Calculations on Gd3Mg3PtGe2 (space group #189) with r²SCAN yield an absolute local spin moment on Gd including SOC of 7.10 Bohr magnetons.
With r²SCAN, we obtain for NiPt (space group P1) an absolute local spin moment on Pt including SOC of 0.31 Bohr magnetons and a total spin magnetic moment with spin-orbit coupling of 1.18 μB per formula unit.
Calculations on Tl2PbNiF6 (space group #59) with r2SCAN+U yield an absolute local spin moment on Ni including SOC of 1.74 Bohr magnetons.
With r2SCAN+rVV10, we obtain for In2NpBr8 (space group C2/m) an absolute local spin moment on Np including SOC of 2.81 Bohr magnetons and a total spin magnetic moment with spin-orbit coupling of 2.88 μB per formula unit.
Calculations on Gd2SnS5 (space group Pbam) with r²SCAN yield an absolute local spin moment on Gd including SOC of 6.95 Bohr magnetons.
Calculations on Gd3BiO4Br4 (space group #38) with r2SCAN+rVV10 yield an absolute local spin moment on Gd including SOC of 6.82 Bohr magnetons.
With r²SCAN, we obtain for Cu2MnSnSe2S2 (space group #5) an absolute local spin moment on Mn including SOC of 4.16 Bohr magnetons.
Calculations on Am4Zr3TiO14 (space group R-3m) with r²SCAN yield an absolute local spin moment on Am including SOC of 5.21 Bohr magnetons and a total spin magnetic moment with spin-orbit coupling of 23.36 μB per formula unit.
With r²SCAN, we obtain for CeNiSn (space group #194) an absolute local spin moment on Ce including SOC of 0.87 Bohr magnetons.
With r2SCAN+U, we obtain for Fr2KNiF6 (space group #139) an absolute local spin moment on Ni including SOC of 0.91 Bohr magnetons and a total spin magnetic moment with spin-orbit coupling of 1.00 μB per formula unit.
With r²SCAN, we obtain for MnIrPdAl (space group I-4m2) an absolute local spin moment on Mn including SOC of 3.88 Bohr magnetons.
With r2SCAN+rVV10, we obtain for PaSeCl2 (space group #11) an absolute local spin moment on Pa including SOC of 0.83 Bohr magnetons.